ordered Hf0.5Zr0.5NCl (R3m), sheet, 1L by r²SCAN+rVV10 => E_vac − E_CBM 4.6 eV